{"formula": "Ba2RuIrGa6", "sg": "Fm-3m", "case": "Pd substituting for Ru, 1 in 4", "xc": "LDA", "remark": "doubtful: it includes the strain energy of another functional's geometry", "substitutional energy [eV]": -0.3}